First-principles data

| formula | space group | theory | remark | excess enthalpy over a mechanical mixture of R3 CaMgP2Se6 and R3 CaMgP2Te6 [meV atom⁻¹] |
|---|---|---|---|---|
| CaMgP2Se3Te3 | P1 | DFT (LDA) | doubtful: it includes the strain energy of another functional's geometry | 7.566 |
| CaMgP2SeTe5 | P1 | r2SCAN+D3(BJ) | - | 6.169 |